{"compound": "ordered Mg₀.₂Cd₀.₂Zn₀.₆Se", "space_group": "#44", "method": "r²SCAN", "V/N [Å³ per atom]": 25}
{"compound": "Li2SnF6", "space_group": "P-31m", "system": "(10-10) surface, 17.5 Å film", "method": "r2SCAN+D3(BJ)", "conduction band minimum below the vacuum level [eV]": 2.9}
{"compound": "AlNbTiC", "space_group": "#187", "method": "PBEsol", "electronic DOS in a window of about ±0.4 eV centered on the Fermi energy [states/eV per atom]": 0.354}
{"compound": "zincblende GaP", "system": "(110) slab, 7.7 Å thick", "method": "RPBE", "E_surf [J/m2]": 0.6, "experimental value": "surface energy = 1.5 J/m² (single crystal, (110) face, indentation bend fracture)"}